RPBE ΔSCF on r²SCAN+rVV10 geometries gives a C atom (bonded to H, C and S, and to Mo of the surface) of intact adsorbed thiophene on adsorbate-free Mo (110) facet (surface coverage 0.89 nm⁻²) (remark: its lab check passed, but had no case like this; at best metastable, as a reacted form is lower) a core-level C 1s binding energy (from the Fermi level, calibrated to one measured line) of 284.17 eV.

PBEsol ΔSCF on r²SCAN+rVV10 geometries predicts that a C atom (bonded to 2 H, N and C; C-N 1.46 Å, C-C 1.52 Å; one of 3 alike) of intact adsorbed Hf(NEtMe)4 on a-SiO2 functionalized with OH at 4.1 groups/nm² (surface coverage 0.69 nm⁻²) (remark: its lab check passed, but had no case like this; one small patch, and a learned potential made the glass; the surface is metastable, as it has a lower form; at best metastable, as a reacted form is lower) has a core-level C 1s binding energy (from the vacuum level of the adsorbate-free surface, calibrated to one measured line) of 290.85 eV.

HSE06 ΔSCF on r²SCAN+rVV10 geometries predicts that a C atom (bonded to H and 2 C, and to Ga of the surface) of intact adsorbed MgCp2 on bare amorphous InGaZnO4 (coverage 0.86 per nm²) (remark: its lab check passed, but had no case like this; one small patch, and a learned potential made the glass; partly dissociated, with a bond stretched by over 18%; at best metastable, as a reacted form is lower) has a core-level C 1s binding energy (from the vacuum level of the adsorbate-free surface, calibrated to one measured line) of 289.45 eV.

HSE06 ΔSCF on r²SCAN+rVV10 geometries gives a C atom (in C11H21O2; bonded to 4 C; one of 2 alike) of reacted 2,2,6,6-tetramethyl-3,5-heptanedione (enol) (turned into C11H21O2 (with H from the slab, on Si)) on Si(100)-(2×1), with one H on each dimer atom (coverage 0.42 per nm²) (remark: its lab check passed, but had no case like this; other products may be lower) a core-level C 1s binding energy (from the vacuum level of the adsorbate-free surface, calibrated to one measured line) of 289.58 eV.

r²SCAN ΔSCF on r²SCAN+rVV10 geometries gives a C atom (bonded to 3 H and O) of intact adsorbed MeOH on (0001)-oriented wurtzite-phase ZnO, surface-hydroxylated to 5.6 bridging OH groups/nm² (surface coverage 0.92 nm⁻²) (remark: the slab has an unscreened polarization field; the slab's own field lowers the top's lines by roughly 0.2 eV against the substrate's; a bond of the surface opens) a core-level C 1s binding energy (from the vacuum level of the adsorbate-free surface, calibrated to one measured line) of 290.26 eV.

HSE06 ΔSCF on r²SCAN+rVV10 geometries gives a C atom (in C4H10Ga; bonded to 2 H, C and Ga, and to Al of the surface) of reacted GaEt3 (split into C4H10Ga (on Al and O) and C2H5 (on Al)) on bare α-Al2O3 (0001) substrate (surface coverage 0.73 nm⁻²) (remark: its lab check passed, but had no case like this; other products may be lower) a core-level C 1s binding energy (from the vacuum level of the adsorbate-free surface, calibrated to one measured line) of 289.58 eV.

HSE06 ΔSCF on r²SCAN+rVV10 geometries predicts that a C atom (in C5H5Mg; bonded to H, 2 C and Mg; one of 2 alike) of the adsorbed product of the step N-H* + MgCp2 → N-Mg(C5H5)* + CpH on β-Si3N4 (0001) facet functionalized with NH2 at 6.0/nm² and NH at 6.0/nm² (surface coverage 0.67 nm⁻²) (remark: its lab check passed, but had no case like this; the product may have lower forms) has a core-level C 1s binding energy (from the vacuum level of the adsorbate-free surface, calibrated to one measured line) of 287.77 eV.

PBEsol ΔSCF on r²SCAN+rVV10 geometries gives a C atom (bonded to H and 2 O) of intact adsorbed HCOOH on (2×2)-O_fcc/Ir(111) at θ_O = 0.25 (surface coverage 0.98 nm⁻²) a core-level C 1s binding energy (from the Fermi level, calibrated to one measured line) of 287.42 eV.

r²SCAN ΔSCF on r²SCAN+rVV10 geometries gives a C atom (bonded to N and 2 C, and to Ru of the surface; C-N 1.38 Å, C-C 1.42 to 1.46 Å, C-surface Ru 2.19 Å) of intact adsorbed benzotriazole on adsorbate-free Ru (0001) facet (surface coverage 0.99 nm⁻²) (remark: its lab check passed, but had no case like this) a core-level C 1s binding energy (from the Fermi level, calibrated to one measured line) of 285.36 eV.

HSE06 ΔSCF on r²SCAN+rVV10 geometries gives a C atom (bonded to 2 H, C and S) of intact adsorbed EtSH on pristine monoclinic HfO2(-111) (surface coverage 0.76 nm⁻²) (remark: its lab check passed, but had no case like this; at best metastable, as a reacted form is lower) a core-level C 1s binding energy (from the vacuum level of the adsorbate-free surface, calibrated to one measured line) of 290.99 eV.

RPBE ΔSCF on r²SCAN+rVV10 geometries gives a C atom (bonded to H, O and C) of intact adsorbed benzaldehyde on adsorbate-free Cu (111) facet (surface coverage 1.14 nm⁻²) (remark: its lab check passed, but had no case like this) a core-level C 1s binding energy (from the Fermi level, calibrated to one measured line) of 285.14 eV.

RPBE ΔSCF on r²SCAN+rVV10 geometries predicts that a C atom (bonded to H, 2 C and Ru; one of 4 alike) of intact adsorbed (benzene)(1,3-cyclohexadiene)ruthenium on bare RuAl(110) surface (surface coverage 1.00 nm⁻²) (remark: its lab check passed, but had no case like this; partly dissociated, with a bond stretched by over 18%; at best metastable, as a reacted form is lower) has a core-level C 1s binding energy (from the Fermi level, calibrated to one measured line) of 284.35 eV.

RPBE ΔSCF on r²SCAN+rVV10 geometries gives a C atom (bonded to O and 2 C, and to Ti of the surface) of intact adsorbed hexafluoroacetylacetone (enol) on (111) face of TiN with a full O adlayer, one-third H-capped, occupying the positions of the missing next N layer (surface coverage 1.08 nm⁻²) (remark: its lab check passed, but had no case like this; an idealized termination; a bond of the surface opens) a core-level C 1s binding energy (from the Fermi level, calibrated to one measured line) of 285.54 eV.

r²SCAN ΔSCF on r²SCAN+rVV10 geometries gives a C atom (bonded to H and 2 C, and to Si of the surface; one of 3 alike) of intact adsorbed aniline on bare Pnma-NiSi(010) (shortest cell edge along b) (surface coverage 0.89 nm⁻²) (remark: its lab check passed, but had no case like this; the thin slab distorts; the surface is metastable, as it has a lower form) a core-level C 1s binding energy (from the Fermi level, calibrated to one measured line) of 284.81 eV.

r²SCAN ΔSCF on r²SCAN+rVV10 geometries predicts that a C atom (bonded to O and 2 C, and to W of the surface) of intact adsorbed acetone on adsorbate-free W (110) facet (surface coverage 0.88 nm⁻²) (remark: its lab check passed, but had no case like this) has a core-level C 1s binding energy (from the Fermi level, calibrated to one measured line) of 285.09 eV.

PBEsol ΔSCF on r²SCAN+rVV10 geometries gives a C atom (bonded to 3 H and C) of intact adsorbed acetic acid on adsorbate-free Al (111) facet (surface coverage 0.91 nm⁻²) (remark: its lab check passed, but had no case like this) a core-level C 1s binding energy (from the Fermi level, calibrated to one measured line) of 285.15 eV.

r²SCAN ΔSCF on r²SCAN+rVV10 geometries predicts that a C atom (in C7H10Pt; bonded to 3 H and Pt) of reacted Pt(MeCp)Me3 (split into C7H10Pt (on Co) and 2 × CH3 (on Co)) on adsorbate-free Co (0001) facet (surface coverage 1.19 nm⁻²) (remark: its lab check passed, but had no case like this; other products may be lower) has a core-level C 1s binding energy (from the Fermi level, calibrated to one measured line) of 283.15 eV.

HSE06 ΔSCF on r²SCAN+rVV10 geometries predicts that a C atom (bonded to 3 H and C; one of 3 alike) of gaseous triethylindium (InEt3) (gas phase, single molecule) (remark: its lab check passed, but lacked some of these elements) has a core-level C 1s binding energy (from the vacuum level, calibrated to one measured line) of 290.27 eV and a core-level C 1s binding-energy shift (relative to C bonded to 4 H in gaseous CH4) of -0.57 eV.

r²SCAN ΔSCF on r²SCAN+rVV10 geometries predicts that a C atom (bonded to 3 C and N) of intact adsorbed tBuNH2 on CoSi2(111) (bare, Si-Co-Si termination) (surface coverage 0.91 nm⁻²) (remark: its lab check passed, but had no case like this) has a core-level C 1s binding energy (from the Fermi level, calibrated to one measured line) of 286.59 eV.